Computed values

Crystal, System, Theory, Remark, Result
parallel-stacked bilayer MoS₂ along the AbA BcB → AbA CaC sliding path, "at +4% biaxial strain, sites lettered from the bottom, anions in capitals", r2SCAN+rVV10, not checked against measurements, maximum shear stress along the interlayer sliding path 477 MPa; monolayer (1L) 2D stiffness C11 108.7 N/m; monolayer (1L) 2D stiffness C12 28.0 N/m
a bilayer of PtSSe (S-Pt-Se from the bottom) on H-MoTe2 sliding from AbA BcA to AbA CaB stacking, "sites lettered from the bottom, anions in capitals, strained to a common lattice", LDA, not checked against measurements, peak interlayer shear stress (out of AbA BcA stacking) 1186 MPa